According to DFT (r2SCAN), cubic GaIrTiCa [F4̄3m] has a hole mass (harmonic mean over directions) of 0.939 m_e, a shear modulus (Hill average) of 49.99 GPa, a Young's modulus (Hill average) of 133.3 GPa, an elastic constant C11 of 189.3 GPa, an elastic constant C12 of 105.3 GPa and an elastic constant C44 of 56.15 GPa.